Calculated properties

HSE06 run on ordered Al2Se1.5Te1.5 (No. 10) finished: calculated band gap = 0.00 eV
MACE-MPA-0 (machine-learned potential) run on MoNa3F6 (No. 225), at 15 GPa finished: volume = 12.6 Å³/atom
WC run on CdCaAsI (No. 25) finished: mean electron mass = 0.21 m_e
PET-OMAD-S (machine-learned potential) run on V2WNbGe8 (No. 47) (remark: without LO-TO splitting) finished: top optical phonon = 272 cm-1